| crystal | space group | method | net moment [μB/atom] |
|---|---|---|---|
| KLiCdSe2 | P3m1 | r²SCAN+rVV10 | 0.00 |